Computed values

Na$_{3}$Ag$_{2}$In$_{9}$ (#71) by r2SCAN meta-GGA => volume per atom 24.8 Å³ per atom